DFT results

DFT-HSE06 predicts that Zr3GaN [Cmcm] has a density of states within about 0.4 eV of the Fermi energy of 0.417 states/eV per atom.

DFT-PBEsol predicts that TiV5 [P2/m] has a density of states within about 0.4 eV of the Fermi energy of 1.635 states/eV per atom.

DFT (LDA) predicts that hcp Ag [P63/mmc] has a density of states within about 0.4 eV of the Fermi energy of 0.296 states/eV per atom.

DFT (LDA) predicts that NiAlIn [F-43m] (remark: doubtful) has a density of states within about 0.4 eV of the Fermi energy of 0.382 states/eV per atom.

DFT-PBEsol predicts that NiSnGe [F-43m] (remark: doubtful) has a density of states within about 0.4 eV of the Fermi energy of 0.363 states/eV per atom.

DFT-PBEsol gives CrCu3Te3Se [R3m] a density of states within about 0.4 eV of the Fermi energy of 0.393 states/eV per atom, a near-E_F spin polarization of 80.80 %, a G_VRH of 16.70 GPa, a VRH Young's modulus of 42.85 GPa, a highest Γ-point phonon frequency of the simulation cell of 305.9 1/cm and a largest on-site spin moment of 1.418 μB.

AM05 gives La8AgAuAl2 [I4/mmm] (under +1.5% shear between [100] and [001]) a density of states within about 0.4 eV of the Fermi energy of 1.076 states/eV per atom.

DFT-HSE06 gives HfZrCr4 [F-43m] a density of states within about 0.4 eV of the Fermi energy of 0.499 states/eV per atom.